Simulation summary

According to HSE06, C on O's site next to Li on Ga's site in β-Ga2O3 (C2/m) (charge +1, spin 1/2, on the Ga site with 6 O at a mean 2.00 Å and the O site with 4 Ga at a mean 2.01 Å, about Cs symmetry, nucleus: O with 1 C at 1.39 Å and 1 Ga at 1.90 Å, 1.39 Å from the atom with the most spin, mean of 2 alike) (remark: this charge is never the stable one) has a p contribution to the site's PAW-sphere spin magnetisation of 0.060 electrons. At the RPBE on rescaled r2SCAN geometries level, migration of the argon interstitial in Pd (Fm-3m, #225) (in its equilibrium configuration Ar kicks out a host Pd atom and occupies its site) (remark: not checked against measurements; run without spin, though r2SCAN would give the crystal moments; the small cell strains the interstitial, raising its energy; the small cell strains the saddle, raising its energy; a lower path may have been missed; reaching this path from the most stable site may cost more) shows an activation barrier for 3D migration neglecting zero-point vibrational energy of 0.36 eV and a 3D diffusion barrier with r2SCAN zero-point correction of 0.36 eV. At the DD-PBE0 on HSE06 geometries level, a boron–sulfur defect pair (B_Si–S_O) in alpha-quartz O2Si (charge +2, spin 1/2, about C1 symmetry, nucleus: Si with 3 O at 1.58 to 1.60 Å and 1 S at 2.36 Å, 2.36 Å from the atom with the most spin) (remark: the isotropic part lacks core polarization) shows an isotropic ²⁹Si hyperfine parameter A_iso of 20.5 MHz and an anisotropic ²⁹Si hyperfine constant b (A∥ = a + 2b) of 0.88 MHz. According to r²SCAN, Ti on C's site at the 30° Shockley partial in C (Fd-3m) (Burgers vector 1/6⟨112⟩, line along ⟨110⟩, glide plane (111), core structure: glide set, with its core atoms paired along the line, one defect per 10.1 Å of line) (remark: this method missed its lab check in Si) has a defect–dislocation binding energy at EF = EV + 0.07 eV, positive for attraction of 3.88 eV and a defect–dislocation binding energy at EF = EV + 4.16 eV, positive for attraction of 4.78 eV. According to B3LYP-D4/C-PCM, the second transition state in the aqueous cleavage of the Si-O bond of Si-OH at a corner of the cage Si4O6, whose other corners bear H (a cluster model of SiO2) by F⁻ (3 further explicit waters, etchant at 1 mol/L, associative path; at this point: Si-O breaks and H transfer) has a d(Si–O) for the bond to the leaving group of 2.903 Å and an imag. freq. (abs. value) of 50 1/cm. According to HSE06, Cl on O's site in monoclinic ZrO2 (P21/c) (on the O site with 3 Zr neighbours at a mean 2.09 Å, net spin 0 μB at charge +3 and 1 μB at charge +2, in a metastable form at charge +2) (remark: it has rearranged away from the named sites; the same atoms are lower as another defect; one charge is never the lowest (negative U); from an extrapolated curve; such values missed their lab check) has a structural relaxation energy of the q = +3 state from the atomic positions of the q = +2 state of 2.67 eV. According to DD-PBE0 on HSE06 geometries, a sulfur–vacancy defect pair (S_C–V_Si) in 4H-CSi (P63mc, #186) (4H polytype, charge +1, spin 3/2, on the hexagonal site of Si and the quasi-cubic site of C, about Cs symmetry, nucleus: Si with 4 C at 1.84 to 1.89 Å, 1.84 Å from the atom with the most spin, mean of 4 alike) (remark: a state with opposed spins is lower; the ground state is unsure; the isotropic part lacks core polarization) has an isotropic ²⁹Si hyperfine parameter A_iso of 9.92 MHz and an anisotropic ²⁹Si hyperfine constant b (A∥ = a + 2b) of 0.18 MHz. At the r2SCAN-D4//ωB97X-D3(BJ) level, the gas-phase oxidative addition Pt(CH3)2(CO)2 + CH3CH2I → Pt(C2H5)(CH3)2I(CO)2 (remark: the same calculation in ωB97M-V missed its lab check on activation energies; backside and radical paths weren't searched) shows an activation enthalpy at 298 K relative to the separated reactants on the singlet surface of 179.7 kJ/mol. At the transition-state theory on ωB97M-V//r2SCAN+rVV10 level, the reaction GaH(g) + H* → GaH2* (insertion in a surface bond) at a surface N atom on hydrogen-terminated AlN(000-1) surface (H coverage of 3/4 monolayer, surface supercell of 1.00 nm²) (remark: not checked against measurements) shows a log10 of the number of barrier crossings per second per free site from the gas at 1 Torr, 1100 °C of 2.7, a log10 of the number of barrier crossings per second per free site from the gas at 1 Torr, 1350 °C of 2.9, a log10 of the number of barrier crossings per second per free site from the gas at 1 Torr, 1600 °C of 3.0, a log10(k/s⁻¹) from the adsorbed state at 1100 °C of 7.8, a log10(k/s⁻¹) from the adsorbed state at 1350 °C of 8.7 and a log10(k/s⁻¹) from the adsorbed state at 1600 °C of 9.3. At the ωB97M(2) with measured sublimation enthalpies level, the reaction Ru(C6H6)(tmm)(g) + 10 HCHO(g) → Ru(s) + 5 C2H2(g) + 10 CO(g) + 11 H2(g) (tmm: trimethylenemethane) (remark: the same calculation in ωB97M-V missed its lab check) shows a reaction enthalpy ΔH at T = 298 K of 9.57 eV. According to r²SCAN, an oxygen interstitial in NZr (Fm-3m, #225) (lowest-energy site, O coordinated by 4 Zr and 4 N) has a q_Bader(O) of -1.26 e and a QTAIM atomic basin volume of O of 7.7 Å³. According to ωB97M-V/SMD//B3LYP-D4, the H2O2/NH3(aq) oxidation of SiH3-H (Si-H bond) (stepwise oxidation by 1 molar preassociated etchant with 3 added explicit waters) (remark: this method missed its lab check) has a complexation free energy at 25 °C (reactant complex minus separated reactants) of 25.5 kJ/mol, a ΔG of TS1 for Si-O bond formation at 25 °C with respect to the separate reactants of 58.7 kJ/mol, a Gibbs free energy of the intermediate (adduct) relative to the separated reactants at 25 °C of 54.1 kJ/mol, a G_rel of TS2 (H–O formation + Si–H scission + O–O scission + H transfer, 25 °C, zero at isolated reactants) of 112.0 kJ/mol and a ΔG of the product complex vs. separated reactants (25 °C) of -392.7 kJ/mol. According to RPBE + harmonic transition-state theory on rescaled rev-vdW-DF2 geometries and vibrations, near-surface outward diffusion of atomic N in the Sc-terminated ScSi(010) slab (axis convention c < a < b, Γ_N = 10.3 nm⁻² (6 atoms per cell), only the most weakly bound adatom moves, most stable site 2.15–4.3 Å deep → most stable site 0–2.15 Å deep) (remark: not checked against measurements; a host atom moved far off its site) has a base-10 logarithm of the rate constant in s⁻¹ at 200 °C of 0.4, a base-10 logarithm of the rate constant in s⁻¹ at 300 °C of 2.5 and a base-10 logarithm of the rate constant in s⁻¹ at 400 °C of 4.0. According to HISS, H_i in a-In-Si-O (In:Si = 5:1) (155-atom cell, configuration 2) (remark: a learned potential made the glass; the activation energy is too high, to judge by measurements on In-Ga-Zn oxides) has a percolation barrier for migration, referenced to the deepest site, charge +1 of 1.49 eV. According to B3LYP-D4/C-PCM with no outer waters, the aqueous species Sn(C2H8NO)2(OH)2²⁺ (distorted seesaw, singlet, ligand bound by 2 alcohol OH, protonated at amine N ×2 and coordinated alcohol O ×2; ligand, in any protonation state: ethanolamine) has a highest harmonic frequency of 3797 1/cm. According to HSE06+D3(BJ), an O vacancy near the a-HfO2/monolayer-WSe2 interface (d = 2.0 Å from interface 1 into a-HfO2, local coordination 3 × Hf) (remark: one site in one model; the defect moves or rebonds away from this site) has a net spin moment of the cell at charge +2 of 0.00 μB and a shortest distance between Hf atoms on opposite sides of the vacancy, charge state +2 of 3.23 Å.